First-principles data

RuVW₄ (No. 123) | GGA-PBEsol (remark: without LO-TO splitting) | highest zone-center phonon: 285 cm⁻¹
CuPdMg₄ (No. 97) | BLYP (remark: without LO-TO splitting) | highest zone-center phonon: 260 cm⁻¹
ordered Si₀.₁₂₅Ge₀.₈₇₅ (No. 115) | LDA (remark: without LO-TO splitting) | highest zone-center phonon: 394 cm⁻¹
Al₅Nb₃ (No. 47) | MACE-MPA-0 (machine-learned potential) (remark: without LO-TO splitting) | highest zone-center phonon: 362 cm⁻¹
α-ZnP₂, +4.5% shear strain between [001] and [100] | GGA-PBEsol (remark: without LO-TO splitting) | highest zone-center phonon: 476 cm⁻¹
OsSmGe₃ (No. 107) | PET-OMat-S (machine-learned potential) (remark: without LO-TO splitting) | highest zone-center phonon: 272 cm⁻¹
ordered BaSn₀.₅Ge₀.₅ (No. 38) | HSE06 (remark: without LO-TO splitting) | highest zone-center phonon: 165 cm⁻¹
Zn₂CdSeTe₂ (No. 3) | LDA (remark: without LO-TO splitting) | highest zone-center phonon: 212 cm⁻¹
RbNaCdF6 (P312) | CHGNet 0.3.0 (machine-learned potential) (remark: without LO-TO splitting) | highest zone-center phonon: 310 cm⁻¹
Sn₂HfS₆ (No. 148), at 2 GPa | optB88-vdW (remark: without LO-TO splitting) | highest zone-center phonon: 326 cm⁻¹
Ag4Zn2Si2Se3S5 (P1), +4.5% uniaxial strain along [100] | r²SCAN (remark: without LO-TO splitting) | highest zone-center phonon: 498 cm⁻¹
Ag₅MgSr (No. 119) | PET-MAD-S 1.6 (machine-learned potential) (remark: without LO-TO splitting) | highest zone-center phonon: 258 cm⁻¹
Sc₂Co (No. 140) | SevenNet-0 (machine-learned potential) (remark: without LO-TO splitting) | highest zone-center phonon: 162 cm⁻¹
AlIr₂ZrY (No. 119) | r²SCAN (remark: without LO-TO splitting) | highest zone-center phonon: 335 cm⁻¹
AlCuRu₂ (No. 47) | GGA-PBEsol (remark: without LO-TO splitting) | highest zone-center phonon: 329 cm⁻¹
PtLaSbO₆ (No. 149) | GGA-PBEsol (remark: without LO-TO splitting) | highest zone-center phonon: 661 cm⁻¹